1. methylated a-SiO<sub>2</sub> (SiOCH model) with 2.8 Si-CH<sub>3</sub> and 1.4 OH per nm², tetrakis(dimethylamido)titanium adsorbed, 1.45 nm² cell: transition-state theory on r2SCAN+rVV10 (remark: not checked against measurements; one patch of a glass that a learned potential made; the slab may have a lower form) Arrhenius activation energy of molecular desorption at 250 °C 0.87 eV, log10 of the pre-exponential for desorption of the adsorbed molecule without reaction, in s⁻¹, at 250 °C 19.4, lg(k<sub>des</sub>/s⁻¹), molecular desorption, T = 150 °C 9.0, lg(k<sub>des</sub>/s⁻¹), molecular desorption, T = 250 °C 11.0, lg(k<sub>des</sub>/s⁻¹), molecular desorption, T = 350 °C 12.3
2. clean, unfunctionalized surface of amorphous HfO<sub>2</sub>, HfCl4 adsorbed on a full inhibitor layer of (dimethylamino)trimethylsilane (bound by SiMe3(NMe2) → SiC3H9* + C2H6N*; 0.8 per nm²), 1.19 nm² cell: transition-state theory on HSE06-D3(BJ)//r2SCAN+rVV10 (remark: not checked against measurements; one patch of a glass that a learned potential made; with estimated vibrations) Arrhenius activation energy of molecular desorption at 250 °C 3.35 eV, lg(k<sub>des</sub>/s⁻¹), molecular desorption, T = 150 °C -22.9, lg(k<sub>des</sub>/s⁻¹), molecular desorption, T = 250 °C -15.2, lg(k<sub>des</sub>/s⁻¹), molecular desorption, T = 350 °C -10.0
3. bare Mo(110), MoCl5 adsorbed on a full inhibitor layer of pivalic acid (bound by tBuCOOH → C5H9O* + O* + ½ H2; 2.6 per nm²), 1.54 nm² cell: transition-state theory on rev-vdW-DF2//r2SCAN+rVV10 (remark: not checked against measurements; it binds more strongly between the inhibitors; the adsorbed precursor is ionized, so this holds only at about one per cell; with estimated vibrations) Arrhenius activation energy of molecular desorption at 400 °C 0.67 eV, lg(k<sub>des</sub>/s⁻¹), molecular desorption, T = 250 °C 10.4, lg(k<sub>des</sub>/s⁻¹), molecular desorption, T = 400 °C 11.8, lg(k<sub>des</sub>/s⁻¹), molecular desorption, T = 550 °C 12.7
4. bare ruthenium(0001), RuO4 adsorbed on a full inhibitor layer of 3-hexyne (bound by hexyne → C6H9* + ½ H2; 3.2 per nm²), 1.57 nm² cell: transition-state theory on optB88-vdW//r2SCAN+rVV10 (remark: not checked against measurements; the adsorbed precursor is ionized, so this holds only at about one per cell; with estimated vibrations) Arrhenius activation energy of molecular desorption at 250 °C 0.97 eV, lg(k<sub>des</sub>/s⁻¹), molecular desorption, T = 150 °C 3.8, lg(k<sub>des</sub>/s⁻¹), molecular desorption, T = 250 °C 6.1, lg(k<sub>des</sub>/s⁻¹), molecular desorption, T = 350 °C 7.5
5. amorphous Si<sub>3</sub>N<sub>4</sub> surface with 4.3 NH<sub>2</sub> nm⁻² and 4.3 NH nm⁻², hexafluoroacetylacetone (enol) adsorbed, 1.16 nm² cell: transition-state theory on optB88-vdW//r2SCAN+rVV10 (remark: not checked against measurements; one patch of a glass that a learned potential made; the slab has a lower form) Arrhenius activation energy of molecular desorption at 250 °C 0.86 eV, lg(k<sub>des</sub>/s⁻¹), molecular desorption, T = 150 °C 7.9, lg(k<sub>des</sub>/s⁻¹), molecular desorption, T = 250 °C 9.8, lg(k<sub>des</sub>/s⁻¹), molecular desorption, T = 350 °C 11.2, lg(k<sub>des</sub>/s⁻¹), molecular desorption, T = 450 °C 12.1
6. amorphous Al<sub>2</sub>O<sub>3</sub> surface bearing 7.2 OH groups per nm², MoOCl4 adsorbed on a full inhibitor layer of acetylacetone (enol) (bound by Hacac + OH* → C5H7O2* + H2O; 3.6 per nm²), less one molecule per cell,, 1.11 nm² cell: transition-state theory on rev-vdW-DF2//r2SCAN+rVV10 (remark: not checked against measurements; a better pose may have been missed; one patch of a glass that a learned potential made; the slab has a lower form; with estimated vibrations) Arrhenius activation energy of molecular desorption at 400 °C 0.51 eV, lg(k<sub>des</sub>/s⁻¹), molecular desorption, T = 250 °C 11.6, lg(k<sub>des</sub>/s⁻¹), molecular desorption, T = 400 °C 12.7
7. bare tungsten(110), tricarbonyl(cycloheptatriene)molybdenum adsorbed on a full inhibitor layer of aniline (bound by aniline → C6H6N* + ½ H2; 2.0 per nm²), less one molecule per cell,, 1.48 nm² cell: transition-state theory on rev-vdW-DF2//r2SCAN+rVV10 (remark: not checked against measurements; the adsorbed molecule has taken so much charge that it has all but reacted; with estimated vibrations) Arrhenius activation energy of molecular desorption at 250 °C 5.44 eV, lg(k<sub>des</sub>/s⁻¹), molecular desorption, T = 150 °C -43.2, lg(k<sub>des</sub>/s⁻¹), molecular desorption, T = 250 °C -30.8, lg(k<sub>des</sub>/s⁻¹), molecular desorption, T = 350 °C -22.4
8. bare copper(111), bis(ethylcyclopentadienyl)ruthenium adsorbed on a full inhibitor layer of HCOOH (bound by HCOOH → CHO2* + ½ H2; 6.7 per nm²), less one molecule per cell,, 1.48 nm² cell: transition-state theory on r2SCAN+rVV10 (remark: not checked against measurements; with estimated vibrations) Arrhenius activation energy of molecular desorption at 250 °C 0.85 eV, log10 of the pre-exponential for desorption of the adsorbed molecule without reaction, in s⁻¹, at 250 °C 18.2, lg(k<sub>des</sub>/s⁻¹), molecular desorption, T = 150 °C 8.0, lg(k<sub>des</sub>/s⁻¹), molecular desorption, T = 250 °C 10.0, lg(k<sub>des</sub>/s⁻¹), molecular desorption, T = 350 °C 11.3
9. amorphous TiO<sub>2</sub> surface bearing 4.1 OH groups per nm², bis(cyclopentadienyl)dimethylhafnium adsorbed, 1.46 nm² cell: transition-state theory on ωB97M-V//r2SCAN+rVV10 (remark: not checked against measurements; one patch of a glass that a learned potential made) Arrhenius activation energy of molecular desorption at 250 °C 1.09 eV, lg(k<sub>des</sub>/s⁻¹), molecular desorption, T = 150 °C 5.1, lg(k<sub>des</sub>/s⁻¹), molecular desorption, T = 250 °C 7.6, lg(k<sub>des</sub>/s⁻¹), molecular desorption, T = 350 °C 9.3, lg(k<sub>des</sub>/s⁻¹), molecular desorption, T = 450 °C 10.4